Calculated properties

With r2SCAN+rVV10, we obtain for amorphous Si64Al36 oxide (remark: a learned potential made the glass) a density of 2.393 g/cm³, a Young's modulus of 79.6 GPa, a mean coordination of the cations of 4.05, a mean bond length of 1.673 Å and a formation energy of -3.00 eV/atom.

With a learned potential, we obtain for amorphous As45Ga13Te42 a density of 5.117 g/cm³, a number density of 31.98 atoms/nm³ and a mean coordination of 2.845.